dielectric-dependent r2SCAN hybrid on r2SCAN geometries gives the perfect screw dislocation in InP [F-43m] (Burgers vector 1/2⟨110⟩, line along ⟨110⟩, core structure: shuffle set, in the middle of a six-membered ring, dipole array with cores 20 Å apart) (remark: not checked against measurements) a dislocation energy per unit length, including core and elastic contributions of 0.710 eV/Å.

LAK ΔSCF on r2SCAN geometries gives an O atom (neighbours Zn at 1.97 Å (which has 4 O), Zn at 1.99 Å (5 O), Zn at 2.00 Å (4 O), Ga at 2.04 Å (5 O)) in a-In–Ga–Zn–O with cation ratio In:Ga:Zn = 3:1:2 (undefected host, quenched structure no. 2) (remark: not checked against measurements; a learned potential made the glass) a XPS chemical shift ΔE_b of the O 1s level relative to its mean in the defect-free film of -0.63 eV.

PBE0-D3(BJ)//ωB97X-D3(BJ) gives the electron-induced heterolytic cleavage TeHCl → TeH⁺ + Cl⁻ in the gas phase (remark: not checked against measurements) a 0 K thermochemical limit for the reaction of 8.05 eV.

HSE06 gives regular O atom near the a-HfO2/a-InGa3Zn2O8 interface (3.4 Å into the amorphous HfO2 from interface 1, total charge +1, reaction: O-H → H on another O, sought towards the channel's middle) (remark: one path at one site in one model; an end point may not be fully relaxed; may include a change elsewhere in the stack; not checked against measurements) an E_a (forward) of 0.62 eV.

HISS gives an interstitial O2 molecule in 1:1:4 amorphous In-Ga-Zn oxide (ratio In:Ga:Zn) (at a site beside a void where it rests at charge 0 as a triplet O2 molecule, with O bonded to Zn at 2.41 Å, and O bonded to Zn at 2.22 Å, Fermi level at the conduction band minimum, against O2 gas) (remark: a learned potential made the glass; not checked against measurements, and a related check on crystals missed; without dispersion; one site in one model) a formation energy in charge state 0 of 0.78 eV, a formation energy in charge state -1 of -0.72 eV and a formation energy in charge state -2 of -1.01 eV.

PBEsol on rescaled r2SCAN geometries gives an excess carbon atom in a-Ru50Ta50 (in one cell, at the most stable site, with nearby atoms Ru 2.11, Ta 2.13, Ru 2.15, Ta 2.15, Ta 2.19, Ta 2.26 Å away, without zero-point energy) (remark: not checked against measurements; a learned potential made the glass) a solution energy at the most stable site (per atom, from diamond) of -0.85 eV.

r2SCAN predicts that Ga2 O3 [C2/m, monoclinic] (β-Ga2O3 structure, b < c < a, β = 104°, uniaxial tensile stress along [010]) (remark: past the first instability in r2SCAN) has a ρv² of the slowest elastic wave at 10% elongation of -22.5 GPa and a ρv² of the slowest elastic wave at 15% elongation of -658.2 GPa.

ωB97X-D3(BJ) predicts that gaseous AlF3 (name: aluminium trifluoride) has a harmonic frequency 1 of 6 (lowest to highest) of 243 cm⁻¹, a harmonic frequency 2 of 6 (lowest to highest) of 246 cm⁻¹, a harmonic frequency 3 of 6 (lowest to highest) of 297 cm⁻¹, a harmonic frequency 4 of 6 (lowest to highest) of 694 cm⁻¹, a harmonic frequency 5 of 6 (lowest to highest) of 954 cm⁻¹ and a harmonic frequency 6 of 6 (lowest to highest) of 956 cm⁻¹.

HSE06 on r2SCAN geometries gives an O atom (bonded to 3 In and 1 Zn; 3.39 Å from the defect) at interstitial H (charge +1; as a hydroxyl; nearest metals In at 2.4 Å, In at 2.8 Å, In at 2.8 Å, In at 2.9 Å and Ga at 3.0 Å) in a-In–Ga–Zn–O with cation ratio In:Ga:Zn = 4:1:1 (remark: such values missed their lab check; a learned potential made the glass) a ¹⁷O quadrupole coupling C_Q (eQV_zz/h) of -2.33 MHz.

LAK on r2SCAN geometries predicts that an O atom (neighbours Zn at 1.89 Å (which has 4 O), Ga at 1.97 Å (6 O), In at 2.19 Å (6 O), In at 2.34 Å (7 O); 2.52 Å from the defect) at interstitial H (charge 0; as H on metal; nearest metals Zn at 1.8 Å, Zn at 2.3 Å, In at 3.2 Å, Ga at 3.2 Å and In at 3.3 Å) in amorphous InGaZnO4 (a-InGaZnO4) (remark: a learned potential made the glass; the structure isn't a minimum in HSE06; this form is never the stable one in HSE06) has a ¹⁷O a_iso of -37.5 MHz, a principal value of A(¹⁷O) with the smallest magnitude of -18.4 MHz, a ¹⁷O hyperfine tensor eigenvalue of second-largest magnitude of -18.6 MHz and a ¹⁷O hyperfine principal value (largest in magnitude) of -75.4 MHz.

B3LYP-D4/C-PCM predicts that the third intermediate in the aqueous cleavage of the Si-O bond of Si(OH)2(O⁻)-OSiH3 (a cluster model of SiO2 in an alkali) by water (helped by H3PO4) (3 further explicit waters, etchant at 1 mol/L, associative path; at this point: adduct) has a Si(central)–O(leaving) bond length of 1.958 Å.

harmonic transition-state theory on optB88-vdW//rev-vdW-DF2 predicts that the bond scission of adsorbed CH3CH2OH that gives CH3CHOH* and H* on nickel (111) (remark: the same calculation in rev-vdW-DF2 missed its lab check on barriers) has a log10(k_1/s⁻¹), forward step, T = 200 °C of 5.3, a log10(k_1/s⁻¹), forward step, T = 300 °C of 6.6, a log10(k_1/s⁻¹), forward step, T = 400 °C of 7.6, a log₁₀(k_−1/s⁻¹), reverse step, per site with θ = 1 for each reacting adsorbate, T = 300 °C of 7.8 and a log10 of the fraction of gas-phase collisions with the surface that lead to reaction at 300 °C of -3.7.

rev-vdW-DF2 gives the dissociation of SiH3Br* into SiH3* and Br* on Si-terminated hexagonal MoSi2(10-11) (remark: this method missed its lab check; the saddle is mainly another motion than the bond's breaking; further bonds break past the saddle) an activation energy from the adsorbed reactant of 0.21 eV and a TS energy vs. gas-phase reactant of -0.19 eV.

PBEsol on r2SCAN geometries predicts that Ni diffusion by exchange with a vacancy in Si2 Ti1 [Fddd, orthorhombic] (substituting for Ti, as a complex with a vacant Ti site, axes ordered a < b < c) (remark: not checked against measurements; an upper bound; may be too low, as another hop didn't converge; activation energies built on it missed their lab check) has a diffusion barrier along [110] of 4.12 eV and an energy of the highest solute–vacancy exchange transition state above the lowest-energy solute–vacancy pair of 3.08 eV.

PBEsol ΔSCF on r2SCAN+rVV10 geometries predicts that a C atom (bonded to 3 H and C) of intact adsorbed butanal on Ru(0001)-p(2×2)-O (θ = 1/4, hcp sites) (adsorbed at an areal density of 0.99/nm²) (remark: not checked against measurements) has a core-level C 1s binding-energy shift (relative to C bonded to 3 H and C in gaseous butanal, after adding the adsorbate-free surface's work function) of -1.00 eV.

ωB97M-V//r2SCAN+rVV10 predicts that tricarbonyl(trimethylenemethane)ruthenium adsorbed on a full inhibitor layer of 1,2,4-triazole (bound by triazole + OH* → C2H2N3* + H2O; 3.4 per nm²) on amorphous SiO2 with 4.1 OH per nm² (1.45 nm² cell) (remark: not checked against measurements; one patch of a glass that a learned potential made; the slab has a lower form) has a molecular adsorption energy (negative if bound) of -0.64 eV.